With r²SCAN, we obtain for Ba2BiIrO6 (space group Fm-3m) a formation energy per atom of -1.90 eV atom⁻¹. Calculations on K2Pa2O5F2 (space group I4/mmm) with r²SCAN yield a K 3p orbital occupancy per atom of 6.0, an occupied K 3p band centre relative to the VBM of -12.27 eV, a Pa 6d orbital occupancy per atom of 1.5, an occupied Pa 6d band centre relative to the VBM of -3.09 eV, a Pa 5f orbital occupancy per atom of 1.4 and an occupied Pa 5f band centre relative to the VBM of -2.02 eV.